the gas-phase reaction Ti(NHMe)(NMe2)3 → TiH(NMe2)3 + HN=CH2 was studied in ωB97M(2)//PBE0-D3(BJ) (remark: not checked against measurements), where its heat of reaction at 298 K (ΔH, negative if exothermic) equals 196.5 kJ/mol. monoclinic ZrO$_2$ of space group P21/c doped with La (6.25% of cation sites) and Si (3.12% of cation sites), compensated by vacancies on 1.56% of O sites (zero stress, one Zr$_{29}$La$_2$SiO$_{63}$ special quasirandom structure (SQS)) was studied in HSE06 on r2SCAN+rVV10 geometries (remark: not checked against measurements; the monoclinic phase is strongly distorted), where its energy relative to the polar o-phase (Pca2_1) equals -47.2 meV per formula unit. Within rev-vdW-DF2, SiClN(CH$_3$)$_2$* → N(CH$_3$)$_2$* + SiCl* on the Si-terminated C49-TiSi$_2$(021) surface (a < c < b) is found to have a N-Si separation at the saddle point for the dissociating bond of 2.42 Å, a rigid-slab imaginary frequency at the first-order saddle point, given as a positive number of 128 cm-1, a net adsorbate charge at the transition state from Bader analysis of -0.84 e and a zero-point energy correction to the forward activation energy of -0.05 eV. A gain peak (mostly the O-H stretch of OH bonded to Si) in the infrared difference spectrum (after less before, reacting groups only, field normal to the surface, 20 cm-1 line width) of the step O-SiH2I* + H2O → O-SiH2(OH)* + HI (earlier: SiH2I2 binds at O-H and loses I as HI) on α-cristobalite SiO2(101) with 4.9 single silanols per nm² (1.6 nm² cell) was studied in r2SCAN+rVV10 (remark: such values missed their lab check in r2SCAN+rVV10; the product may have lower forms), where its harmonic wavenumber equals 3768 cm-1. Within PBEsol (partly with r2SCAN force constants) + T-matrix and Boltzmann transport, Ba on Al's site in wurtzite AlN in P63mc (charge -1, no free-carrier scattering, 1e20 defects/cm³, averaged over directions) (remark: the same calculation in r2SCAN missed its lab check on dopants that give free carriers; the defect's scattering is probably a little low; from a small supercell, whose images affect the defect strongly) is found to have a relative lowering of the 300 K lattice thermal conductivity of 71 % and a thermal resistivity increment ΔW (300 K) of 7.7 m K/kW. adsorbed C$_2$H$_6$ on Al/Ir-terminated IrAl(110) was studied in rev-vdW-DF2 (remark: this method missed its lab check on binding energies), where its Gibbs free energy change on adsorption (harmonic) at 200 °C and 10 Pa equals 0.72 eV, its Gibbs free energy change on adsorption (harmonic) at 300 °C and 10 Pa equals 0.90 eV and its Gibbs free energy change on adsorption (harmonic) at 400 °C and 10 Pa equals 1.09 eV. gaseous GeH(OMe)2 (name: hydridodimethoxogermanium) was studied in binary-encounter-Bethe (BEB) theory on Hartree-Fock orbitals with an ωB97M-V threshold (remark: not checked against measurements), where its total electron-impact ionization cross section at the peak equals 11.8 Å² and its electron kinetic energy at the ionisation cross-section peak (E$_{peak}$) equals 80 eV. One H2 molecule in glassy SiO_x at x = 1.5 (Si$_{44}$O$_{66}$ structural model) (one amorphous cell, at its Si6O6 ring bottleneck, nearest atom 2.23 Å from the center in the gas-free matrix, minimum penetrant–matrix distance H–O 2.46 Å) was studied in r2SCAN on r2SCAN+rVV10 geometries (remark: not checked against measurements; the glass is a bond-switching model), where its permeation barrier (highest point on the lowest-barrier path through the glass, relative to the free gas) equals 0.39 eV and its diffusion barrier (highest point on the lowest-barrier path through the glass, relative to the lowest-energy site) equals 0.45 eV. t-Hf$_{0.5}$Zr$_{0.5}$O$_2$:La (P42/nmc) with 12.5% La on the cation sublattice and 3.12% charge-compensating V_O on the O sublattice (epitaxial constraint: polar phase (111), biaxial strain +2%, orientation of lowest energy for this phase, 1 SQS, Hf$_{14}$Zr$_{14}$La$_4$O$_{62}$) was studied in LDA (remark: not checked against measurements; the tetragonal cell is distorted, and is tetragonal only on average), where its shortest lattice parameter of the pseudocubic cell equals 5.150 Å, its b$_{pc}$ (a$_{pc}$ ≤ b$_{pc}$ ≤ c$_{pc}$) equals 5.152 Å and its long-axis lattice parameter of the pseudocubic cell equals 5.155 Å. ScCd7 in Cmcm (r2SCAN structure, axes a < c < b) was studied in PBEsol + Boltzmann transport with a constant mean free path (remark: not checked against measurements), where its transverse ordinary magnetoresistance Δρ/ρ$_0$ (three-axis mean, B × mean free path = 100 T·nm) equals 4.4 %, its transverse ordinary magnetoresistance Δρ/ρ$_0$ (three-axis mean, B × mean free path = 1000 T·nm) equals 86 %, its ordinary (orbital) longitudinal magnetoresistance averaged over three axes at a field–mean-free-path product of 100 T nm equals 2.4 % and its ordinary (orbital) longitudinal magnetoresistance averaged over three axes at a field–mean-free-path product of 1000 T nm equals 36 %. the gas-phase reaction TaI5 + H2 → TaHI4 + HI was studied in r2SCAN-D4//PBE0-D3(BJ) (remark: not checked against measurements; the saddle lies below the separated products), where its enthalpy of activation, ΔH‡, at T = 298 K for a single step, with separated reactants as the zero of enthalpy equals 82.2 kJ/mol. gaseous Ti(MeCp)F3 (name: trifluoro(methylcyclopentadienyl)titanium) was studied in binary-encounter-Bethe (BEB) theory on Hartree-Fock orbitals with an ωB97M-V threshold (remark: not checked against measurements; Hartree-Fock's electronic state may differ from DFT's), where its total electron ionization cross section at 70 eV equals 16.7 Å², its total electron ionization cross section at 100 eV equals 17.1 Å², its total electron ionization cross section at 200 eV equals 14.6 Å², its total electron ionization cross section at 500 eV equals 9.11 Å² and its total electron ionization cross section at 1000 eV equals 5.67 Å².